Calculated properties

Calculations on Ba10MgCd (I4/mmm) with DFT (PBEsol) yield a formation energy per atom of -0.05 eV per atom.